Simulation summary

Task: estimate the PBE result for the point defect V_{Al}× (next to 8 Al, 2 Hf and 2 Nb) in Hf-Nb-Al compound HfNbAl₆ [C2/m, No. 12] (supercell size: 48 atoms).
Answer: mean density of states in a window of roughly ±0.4 eV centred on E_F 0.345 states/eV per atom